| formula | space group | system | theory | result |
|---|---|---|---|---|
| Al2 Ga2 S7 Sr2 Te1 | Cm | +2.4% uniaxial deformation along [100], cell otherwise fixed | DFT-PBEsol | static dielectric constant κ 10.4 |
| Cu2 La1 Ni3 | P6/mmm | (0001) biaxial strain, ε = -2.4% | PET-OMat-S (machine-learned potential) | E_strained − E_unstrained 12.37 meV per atom; mean in-plane stress (negative in compression) -5.875 GPa |
| ZrTe | P-6m2 | - | LDA+SOC | computed energy gap 0.00 eV |
| Mo1 V2 | Fmmm | - | SOGGA | mean atomic volume 13.7 Å³/atom |